## Ti₂Zn₂Sr₆BaLiN₉ (No. 129)
DFT-r2SCAN results
formation enthalpy: -0.98 eV atom⁻¹

## (001)-oriented HgCdZnS₃HCl surface (No. 6)
HSE06, as a correction to r2SCAN+rVV10 results
remark: from the mean of two unlike faces
HSE06 ionization potential of the most stable surface: 6.82 eV
E_vac − EC (HSE06): 4.30 eV

## TlIn2GaO4(OH)4 (P21)
HSE06+D3 results
formation enthalpy: -1.36 eV atom⁻¹

## TaVO5 (P2/c), (100) surface
r2SCAN+U+rVV10 results
IP: 9.28 eV

## Hf₂GaKO₆ (No. 63)
r2SCAN+rVV10 results
formation enthalpy: -3.05 eV atom⁻¹

## AlY₄LiSi₂ (No. 12)
DFT-r2SCAN results
average formation energy E_f for a vacancy set: 1.20 eV

## InVO4 (Cmcm)
r2SCANh results
formation enthalpy: -2.29 eV atom⁻¹

## Ga₄Co₅Ge (No. 19)
DFT-r2SCAN results
magnetic moment per atom: 0.42 μB/atom

## ZrHf₂O₅Se (No. 14)
r2SCAN+rVV10 results
average volume per atom: 12.7 A^3/atom

## epsilon-cobalt monosilicide
DFT-PBEsol results
crystallographic density Dx: 6.85 g/cm3
energy relative to competing phases: -147 meV/atom
DOS at EF: 0.16 per eV per atom
experimental value: density 6.5 g/cm³ (B20)

## YZr2O5Cl (P21/c)
DFT-HSE06 results
calculated Eg (direct): 5.37 eV

## Pt₂₀Co₁₀BP₄ (No. 83)
DFT-r2SCAN results
average volume per atom: 14.1 A^3/atom

## (112̄0)-oriented Ir₂Lu₂Sr₃Ba₃O₁₂ surface (No. 155)
DFT-r2SCAN results
surface energy σ: 0.88 J m-2

## Rh5Pd2 (R-3m)
DFT-PBEsol results
magnetic moment per atom: 0.00 μB/atom

## WC-type hafnium monosulfide
r2SCAN+rVV10 results
G-modulus: 104 GPa
elastic modulus: 257 GPa

## Pd₂Ni (No. 164)
DFT-r2SCAN results
site magnetic moment (max.): 1.16 μ_B
magnetization: 0.00 T
magnitude of the spin polarisation P at the Fermi energy: 0.00 %
lowest energy among non-FM spin configurations, referenced to FM: -19 meV per magnetic atom

## Ta₇Si₅As₆Se (No. 115)
DFT-r2SCAN results
bulk modulus K: 170 GPa

## NaCl-type barium monotelluride
QSGW results
calculated band gap Eg: 3.48 eV

## V₄AlMg₂LiO₈ (No. 21)
r2SCAN+U results
remark: or more
hole effective mass in the heaviest direction: 50 m₀

## CoFe₅Zr₂Hf (No. 164)
DFT-r2SCAN results
bulk modulus K: 145 GPa

## Li₇O₂F₃ (No. 139)
r2SCAN+rVV10 results
average volume per atom: 9.6 A^3/atom

## PbAl₇Zr₂Ba₂ (No. 164)
DFT-r2SCAN results
magnetic moment per atom: 0.00 μB/atom

## Pd₃Se₈ (No. 1)
DFT-r2SCAN results
G-modulus: 14 GPa
elastic modulus: 35 GPa

## Ga₂RuSb₆ (No. 2)
r2SCAN+rVV10 results
G-modulus: 46 GPa
elastic modulus: 114 GPa